DFT results

amorphous InGaZnO4 generated with a cooling rate of 3 K/ps, Zn atom (bonded to 4 O; 3.60 Å from the defect) at an O vacancy holding one H (charge -1; as H on metal; the missing O was bonded to 2 Ga and 1 Zn; nearest metals Ga at 1.6 Å, Zn at 1.7 Å, Ga at 2.1 Å, Ga at 3.1 Å and Zn at 3.5 Å) by r²SCAN (remark: such values missed their lab check; a learned potential made the glass; it may ionize in a larger cell; metals trap two of the electrons, and in HSE06 such forms are almost never as stable as charge +1) -> ⁶⁷Zn quadrupole coupling constant (C_Q) -18.7 MHz, electric-field-gradient (EFG) asymmetry η 0.58